| compound | symmetry | system | theory | electron effective mass [m_0] |
|---|---|---|---|---|
| 2H-CuAlO2 | P63/mmc | +0.8% uniaxial strain along [11-20] | DFT (PBEsol) | 0.67 |